Q: What does transition-state theory on RPBE//r2SCAN+rVV10 give for the reaction N-BCl2* + NH3 + NH3 → N-BCl(NH2)* + NH3·HCl (co-reactant's ligand exchange; following N-H* + BCl3 → N-BCl2* + HCl; the grafted B is bonded to one NH of the surface) on β-phase Si3N4(0001) with surface group densities of 6.0 nm⁻² (NH2) and 6.0 nm⁻² (NH) (periodic surface cell, 1.50 nm²) (remark: r2SCAN+rVV10 missed its lab check on barriers; the products lie above the transition state)?
A: The log10 of the rate constant of crossing the barrier in s⁻¹ (from the adsorbed state, 100 °C) is 8.6, the log10 of the rate constant of crossing the barrier in s⁻¹ (from the adsorbed state, 200 °C) is 9.4, the log10 of the rate constant of crossing the barrier in s⁻¹ (from the adsorbed state, 300 °C) is 10.0 and the log10 of the rate constant of crossing the barrier in s⁻¹ (from the adsorbed state, 400 °C) is 10.4.

Q: What does r2SCAN+rVV10 give for one HCl molecule in organosilicate glass (SiCOH) with CH2 as a quarter of its bridges (modelled as Si32C16O48H32) (at one cell's bottleneck, in a ring of 9 Si, 3 C and 6 O atoms, centred 0.81 Å from the nearest atom of the undisturbed glass, closest contact H to O 1.61 Å, at the transition state) (remark: the glass is a bond-switching model; the top is approximate, as no saddle converged)?
A: The harmonic wavenumber of the guest with the glass held still (highest mode) is 2410 cm-1, the harmonic wavenumber of the guest with the glass held still (2nd highest mode) is 720 cm-1, the harmonic wavenumber of the guest with the glass held still (3rd highest mode) is 480 cm-1, the harmonic wavenumber of the guest with the glass held still (4th highest mode) is 230 cm-1 and the harmonic wavenumber of the guest with the glass held still (5th highest mode) is 200 cm-1.

Q: What does DFT-HSE06 give for an O vacancy near the interface of Al2O3 on 4H-SiC(0001) (2.9 Å into the amorphous Al2O3 from interface 1, the Si face, (0001), of 4H-SiC against Al2O3, at a site bonded to 3 Al) (remark: one site in one model; includes a wider rearrangement of the stack; not converged with the cell's size; a lower structure may be missing; this method missed its lab check)?
A: The transition level above valence band of 4H-SiC (+2/0) is 1.79 eV, the transition level below conduction band of 4H-SiC (+2/0) is 1.35 eV, the transition level above valence band of amorphous Al2O3 (+2/0) is 3.66 eV and the transition level below conduction band of amorphous Al2O3 (+2/0) is 1.77 eV.

Task: estimate the r2SCAN-D4//ωB97X-D3(BJ) result for the dissociative attachment of a free electron to BrF3 (gas phase, products BrF2⁻ and F) (remark: not checked against measurements).
Answer: thermochemical threshold energy at 0 K -1.98 eV

Q: What does B2GP-PLYP-D3(BJ)//ωB97X-D3(BJ) give for the gas-phase ion-pair formation e⁻ + TiOCl2 → TiOCl⁺ + Cl⁻ + e⁻ (remark: not checked against measurements)?
A: The thermochemical threshold energy at 0 K is 9.00 eV.

Q: What does r2SCAN with HSE06 band edges give for molybdenum at an interstitial site (Mo_i) in InN (remark: a lower state may be missing; the guest may have taken a host atom's site; a further charge may be stable; this method missed its lab check)?
A: The highest stable charge is 6 e.

Q: What does HSE06-D3//r2SCAN+rVV10 give for Cl atom adsorbed on an otherwise clean α-MoO3(010) slab (θ = 0.77 nm⁻²) (remark: not checked against measurements)?
A: The adsorption energy (negative if bound) is -0.14 eV and the adsorption energy (against half a free Cl2 molecule) is 1.17 eV.

Task: estimate the r2SCAN+rVV10 result for Al-doped, O-deficient tetragonal HfO2 (P42/nmc) with Al on 6.25% of cation sites and compensating vacancies on 1.56% of O sites (zero pressure, one Hf30Al2O63 SQS) (remark: the tetragonal cell is distorted, and is tetragonal only on average).
Answer: density 10.119 g/cm³ and effective polar phonon frequency 252 cm-1